Computed values

| Compound | Symmetry | Method | Electrons per atom (filled shells, Sc 3d) | Band centre from the Fermi level (filled shells, Sc 3d) [eV] | Electrons per atom (filled shells, Ti 3d) | Band centre from the Fermi level (filled shells, Ti 3d) [eV] | Electrons per atom (filled shells, Pd 4d) | Band centre from the Fermi level (filled shells, Pd 4d) [eV] |
|---|---|---|---|---|---|---|---|---|
| ScTi2Pd9 | P4/mmm | r²SCAN | 1.7 | -2.67 | 2.6 | -2.56 | 9.3 | -3.09 |